Calculated properties

Q: What does r²SCAN+rVV10 give for m-WO$_{3}$(001), clean before modification, with 3.7 O nm⁻² converted to 2 Br each (1.08 nm² slab cell) (remark: from a provisional projection)?
A: The arithmetic mean of the Br-W ICOHP over added Br atoms bonded to 1 W is -4.44 eV and the mean BO(Br–W) by ICOBI, added Br bonded to 1 W is 0.87.